Simulation summary

Mg4CuZn (space group #97)
functional: DFT (PBEsol)
lowest zone-centre optic mode frequency (negative when imaginary): 123.2 1/cm

SrLaGe4 (space group I-4m2), neutral Sr-on-La antisite, 30-atom cell
functional: DFT (PBEsol)
near-Fermi-level density of states (DOS, window half-width ≈ 0.4 eV): 0.380 states/eV per atom